Computed values

DD-r2SCANH run on CdAs2 (I4122), -1.5% uniaxial strain along [110] finished: theoretical energy band gap = 0.93 eV [observed: unstrained CdAs2 (I4122): band gap = 1.0 eV (approximate value, crystalline)]
LDA run on tetragonal yttrium indium scandium telluride (Y₃InSc₄Te₄) (No. 107) finished: theoretical energy band gap = 0.00 eV
HSE06 run on hexagonal lithium niobium oxide (LiNbO₂) (No. 194), ε_[112̄0] = +2%, uniaxial finished: theoretical energy band gap = 2.17 eV
MGGAC run on KCdAs (P4/nmm) finished: theoretical energy band gap = 1.31 eV
LDA run on tetragonal scandium gallium nitride (ScGa₅N₆) (No. 115) finished: theoretical energy band gap = 1.83 eV
HSE06 run on cubic CsPN₂ (No. 227) finished: theoretical energy band gap = 4.20 eV
M11-L run on cubic potassium calcium cobalt hydride (KCaCoH₆) (No. 216) finished: theoretical energy band gap = 3.71 eV
M06 run on KYSe2 (P-3m1) finished: theoretical energy band gap = 3.69 eV